DFT results

r²SCAN+rVV10 gives an antiparallel bilayer of GaSe-type InS on SnSe2 in AbC CbbC stacking (stacking listed bottom to top, anions in uppercase, layers strained to a common in-plane lattice constant) (remark: not checked against measurements) an energy relative to AbC AccA stacking of 78.79 meV per unit cell, a vertical distance between the nearest atomic planes of adjacent layers of 3.811 angstrom and an electrostatic potential of the top vacuum region relative to the bottom one of 13.9 mV.

r²SCAN+rVV10 predicts that a bilayer of GaSe-type Ga2SeTe (Se-Ga-Ga-Te from the bottom) on ZrSe2 with its upper layer shifted 5/12 of the cell's long diagonal from AbC CbbC stacking (sites lettered bottom to top, anions in capitals, strained to a common lattice, AbC AccA at 1/3) (remark: not checked against measurements) has an energy relative to AbC AccA stacking of 10.18 meV per unit cell, a vertical distance between the nearest atomic planes of adjacent layers of 3.245 angstrom and an electrostatic potential of the top vacuum region relative to the bottom one of 391.7 mV.

DFT (LDA) predicts that a bilayer of GaSe-type Ga2SeTe (Se-Ga-Ga-Te from the bottom) on SnSe2 in AbC BaaB stacking (stacking listed bottom to top, anions in uppercase, layers strained to a common in-plane lattice constant) (remark: not checked against measurements; rough, as the gap is nearly or fully closed) has an energy relative to AbC AccA stacking of -0.25 meV per unit cell, a vertical distance between the nearest atomic planes of adjacent layers of 2.887 angstrom, an electrostatic potential of the top vacuum region relative to the bottom one of 549.1 mV, a frequency of the shearing vibration between rigid layers of 16.8 cm^-1 and a rigid-layer breathing mode frequency of 25.9 cm^-1.